DFT results

When a pair of neutral S and Mo atoms in vacuum (energies in the center-of-mass system, classical scattering by the repulsive branch of the lowest state identified) is calculated with scalar-relativistic PBE0 (remark: not checked against measurements), the MTCS at 100 eV is 3.82 Å², the MTCS at 300 eV is 2.36 Å², the MTCS at 1000 eV is 1.18 Å² and the MTCS at 3000 eV is 0.568 Å².